Task: estimate the DFT-HSE06 result for HgLi2SSiTe3 (Cm).
Answer: calculated bandgap 1.58 eV

Q: What does DFT-r2SCAN give for AsFO4Ti (C2/m)?
A: The volume is 13.6 A^3/atom.

Task: estimate the DFT-r2SCAN result for In4LiY5 (P4/mmm).
Answer: cell length a 3.644 Å, lattice constant c 19.75 Å, crystallographic density D_x 5.765 g/cc, mean NN distance 3.233 Å, minimum distance from In to its nearest neighbors 3.205 Å and first-shell In bond distance (max.) 4.055 Å

Q: What does PET-OMat-S (machine-learned potential) give for Ga2GdMnRu (I-4m2)?
A: The volume is 17.9 A^3/atom.